First-principles data

compound & symmetry & system & method & remark & result \\
\hline
Zr2WMo3 & R-3m & Nb substituting for W, 1 in 4 & HSE06 & - & density of states N(E) averaged over approximately E$_F$ ± 0.4 eV 0.450 states/eV per atom \\
LaSc2Ni & P4/mmm & - & MS-PBEl & - & density of states N(E) averaged over approximately E$_F$ ± 0.4 eV 1.087 states/eV per atom \\
triclinic copper tungstate & P$\bar{1}$, #2 & selenium at the tungsten position, 1 in 4 & PBEsol & not the ground state; doubtful: the moment doesn't fit the electron count, so bands are partly filled on this k-mesh & density of states N(E) averaged over approximately E$_F$ ± 0.4 eV 0.275 states/eV per atom; DOS spin polarization near E$_F$ -33.72 %; total magnetization of the cell 3.821 μ_B; maximum local spin moment 0.600 μ_B \\
monoclinic PdRu$_5$Zr$_6$ & C2/m, #12 & niobium at the zirconium position (14-fold site), 1 in 12 & HSE06 & - & density of states N(E) averaged over approximately E$_F$ ± 0.4 eV 0.385 states/eV per atom \\
cubic AgIrZrSc & F$\bar{4}$3m, #216 & neutral zirconium vacancy, 32-atom cell & HSE06 & - & density of states N(E) averaged over approximately E$_F$ ± 0.4 eV 0.544 states/eV per atom \\
tetragonal Ir$_2$WV & P4/mmm, #123 & neutral tungsten vacancy, 32-atom cell & r2SCAN+D3(BJ)+SOC & - & density of states N(E) averaged over approximately E$_F$ ± 0.4 eV 0.838 states/eV per atom \\
tetragonal Ti$_5$Zr$_2$N$_7$ & I4/mmm, #139 & tungsten at the titanium position (site 3 of 3), 10% W & r2SCAN+SOC & - & density of states N(E) averaged over approximately E$_F$ ± 0.4 eV 0.396 states/eV per atom \\
monoclinic NbAsSe$_5$ & P2$_1$/m, #11 & - & r2SCAN & - & density of states N(E) averaged over approximately E$_F$ ± 0.4 eV 0.281 states/eV per atom \\
hexagonal Zn$_3$Rh$_2$Y & P6/mmm, #191 & aluminum at the zinc position, 1 in 18 & r2SCAN & - & density of states N(E) averaged over approximately E$_F$ ± 0.4 eV 0.568 states/eV per atom \\
monoclinic VTa$_2$TiSi$_8$ & C2, #5 & neutral silicon vacancy (next to 2 Si, 2 Ti and 2 V), 36-atom cell & PBEsol & - & density of states N(E) averaged over approximately E$_F$ ± 0.4 eV 0.420 states/eV per atom \\
La3Al2 & P4/mbm & Ca substituting for La (6-fold site), 1 in 18 & PBEsol & - & density of states N(E) averaged over approximately E$_F$ ± 0.4 eV 1.281 states/eV per atom \\
triclinic Pt$_4$SSe$_6$Te & P1, #1 & antimony at the sulfur position, 1 in 4 & HSE12 & - & density of states N(E) averaged over approximately E$_F$ ± 0.4 eV 0.086 states/eV per atom \\
tetragonal In$_8$RhLa$_2$ & P4/mmm, #123 & silver at the indium position (site 2 of 3), 12.5% Ag & PBEsol & doubtful: the average over energy may be far from the value at the Fermi level itself, and can even change the other way & density of states N(E) averaged over approximately E$_F$ ± 0.4 eV 0.455 states/eV per atom \\
orthorhombic Ag$_2$K$_3$F$_7$ & Ccce, #68 & gold at the silver position, 1 in 4 & PBEsol & doubtful: the average over energy may be far from the value at the Fermi level itself, and can even change the other way & density of states N(E) averaged over approximately E$_F$ ± 0.4 eV 0.237 states/eV per atom \\
monoclinic Ti$_5$NbO$_{12}$ & C2/m, #12 & neutral titanium vacancy (site 3 of 3), 36-atom cell & r2SCAN+D3(BJ) & - & density of states N(E) averaged over approximately E$_F$ ± 0.4 eV 0.337 states/eV per atom \\
famatinite-type Cu$_3$SbSe$_4$ & - & lead at the copper position (site 2 of 2), 8.33% Pb & r2SCAN & - & density of states N(E) averaged over approximately E$_F$ ± 0.4 eV 0.397 states/eV per atom \\
cubic AlNiRuMn & F$\bar{4}$3m, #216 & cobalt at the ruthenium position, 1 in 8 & rMS-RPBEl & - & density of states N(E) averaged over approximately E$_F$ ± 0.4 eV 0.512 states/eV per atom; DOS spin polarization near E$_F$ 79.23 %; total magnetization of the cell 33.09 μ_B; maximum local spin moment 3.393 μ_B \\
tetragonal Zn$_2$Ca$_3$Sr & P4mm, #99 & - & PBEsol & - & density of states N(E) averaged over approximately E$_F$ ± 0.4 eV 0.829 states/eV per atom \\
tetragonal Bi$_4$Ca$_{10}$O$_3$ & I4/mmm, #139 & nitrogen at the oxygen position (6-fold site), 1 in 6 & LDA & doubtful & density of states N(E) averaged over approximately E$_F$ ± 0.4 eV 0.370 states/eV per atom \\
Sc4S3 & Cmmm & neutral Sc vacancy (4-fold site), 28-atom cell & PBEsol & - & density of states N(E) averaged over approximately E$_F$ ± 0.4 eV 0.534 states/eV per atom \\
monoclinic InCuY$_4$ & P2$_1$/m, #11 & - & HSEsol & - & density of states N(E) averaged over approximately E$_F$ ± 0.4 eV 0.625 states/eV per atom \\
HfZr2N & Cmc21 & neutral Hf vacancy, 32-atom cell & r2SCAN & - & density of states N(E) averaged over approximately E$_F$ ± 0.4 eV 0.694 states/eV per atom \\
Ba2MgAu4Ge3 & P-4m2 & neutral Mg interstitial, 30-atom cell & HSE12s & - & density of states N(E) averaged over approximately E$_F$ ± 0.4 eV 0.330 states/eV per atom \\
tetragonal IrTa$_2$B$_2$ & P4/mbm, #127 & neutral iridium-on-tantalum antisite defect, 30-atom cell & PBEsol & - & density of states N(E) averaged over approximately E$_F$ ± 0.4 eV 0.437 states/eV per atom \\